Within HSE06@PBE, SnGe4SiN8 (space group C2/m, No. 12) (+2.4% biaxial strain in the (010) plane, other dimensions held) is found to have a computed smallest direct gap of 1.710 eV. the Au-Sc-Zn compound AuScZn2 (space group Fm-3m, No. 225) was studied in r2SCAN, where its density of states within about 0.2 eV of the Fermi level equals 0.293 states/eV per atom and its mean Fermi velocity equals 6.843 10⁵ m/s.